* Y2Ni3InGe4 (space group P-4m2): BEEF-vdW (remark: doubtful: it includes the strain energy of another functional's geometry) formation energy per atom -0.5 eV/atom
* SnAu2SbBi2 (space group Cm): BEEF-vdW formation energy per atom 0.0 eV/atom
* Ti2PdNi3Al2 (space group P3m1): PBEsol (remark: doubtful: the average over energy may be far from the value at the Fermi level itself, and can even change the other way) near-Fermi-level density of states (DOS, window half-width ≈ 0.2 eV) 0.714 states/eV per atom
* Nb7Co (space group Im-3m): r2SCAN net spin moment 0.1 μ_B/atom